Simulation summary

crystal	space group	case	functional	remark	result	experiment
trigonal SSe$_{3}$V$_{2}$	P3m1	+2% biaxial strain parallel to (0001)	PBE	-	calculated bandgap 0.00 eV	-
wurtzite MgTe	P63mc	+1.6% uniaxial strain along [0001]	PBE	without LO-TO splitting	highest phonon wavenumber at q = 0 (without LO–TO splitting) 253 cm^-1	-
cubic IrSi	P2$_{1}$3	-	r2SCAN	-	K$_{0}$ 270 GPa	-
tetragonal O$_{2}$Zr	-	-	PBE	-	softest optical mode frequency at q = 0 (negative if unstable) 73.14 cm^-1; one-third of the trace of the high-frequency dielectric tensor 5.486	electronic permittivity = 4.9 (tetragonal, average over directions)